CuPt-ordered Ga$_{0.5}$Al$_{0.5}$As, (11-20) surface plane, thickness t = 12.0 Å / DFT-PBE / CBM depth below vacuum: 4.06 eV
WSeTe in P63mc, sheet, 3 layers / PBE+rVV10L (remark: doubtful) / CBM depth below vacuum: 5.06 eV
Ge, (001) surface plane, hydrogen-terminated film, 4.3 Å thick / DFT-PBEsol / CBM depth below vacuum: 3.29 eV
SnGeSiN$_{4}$ in P2$_{1}$/m, (010) surface plane, thickness t = 7.8 Å / DFT-PBE / CBM depth below vacuum: 5.25 eV
BiSb$_{3}$Se$_{2}$Te$_{4}$ in Cm, atomically thin sheet, 3-layer slab / PBE+D3(BJ) (remark: doubtful) / CBM depth below vacuum: 4.42 eV
Pb2SSe in R-3m, (11-20) surface, 4.3 Å film / DFT-PBEsol / CBM depth below vacuum: 3.07 eV
Li4SSe in R-3m, (11-20) surface, 8.3 Å film / DFT-PBE / CBM depth below vacuum: 1.97 eV
Hf$_{3}$SiO$_{8}$ in Cmmm, (010) surface plane, thickness t = 9.9 Å / DFT-PBEsol / CBM depth below vacuum: 4.94 eV
rutile (TiO$_{2}$), (110) surface plane, thickness t = 9.7 Å / PBE+U / CBM depth below vacuum: 5.45 eV; vs measured: TiO2 (rutile, P42/mnm): electron affinity 3.9 eV (approximate)
CsCl-type AuCs, (110) surface plane, thickness t = 6.2 Å / DFT-PBE / CBM depth below vacuum: 2.01 eV; vs measured: AuCs (Pm-3m): electron affinity 1.4 eV
NaC in I41/acd, (110) surface, 11.8 Å film / DFT-PBEsol / CBM depth below vacuum: 1.83 eV
In3TeSeS in Cm, nanosheet, 2L / PBE+D3(BJ) (remark: doubtful) / CBM depth below vacuum: 4.39 eV
ordered Zr$_{0.5}$Hf$_{0.5}$Se$_{2}$ in I-4m2, (100) surface plane, thickness t = 10.5 Å / hybrid DFT (HSE06) / CBM depth below vacuum: 5.08 eV
SnSe$_{2}$, atomically thin sheet / DFT-PBE / CBM depth below vacuum: 5.09 eV
Zn$_{3}$S$_{2}$Se in P3m1, (11-20) surface plane, thickness t = 5.8 Å / DFT-PBEsol / CBM depth below vacuum: 3.72 eV
ordered In$_{0.5}$Ga$_{0.5}$Se in P3m1, atomically thin sheet, 2-layer slab / r2SCAN+D3(BJ) / CBM depth below vacuum: 4.52 eV